Computed values

[r2SCAN] TlCu3S2 [C2/m]: calculated direct gap Eg,dir = 0.734 eV
[MACE-MPA-0 (machine-learned potential)] tetragonal Pd5Sc4Y [P4/mmm, tetragonal], (101) facet, 13.0 Å film: surface energy = 1.34 J m-2
[r2SCAN+D3(BJ)-ATM] BaVSn2F8 [P-1]: total magnetic moment per atom = 0.25 μB per atom
[PBEsol] triclinic ordered GaTe0.5S2.5 [P1, triclinic]: ε∞ (isotropic average) = 6.767, long-wavelength index of refraction (isotropic average) = 2.601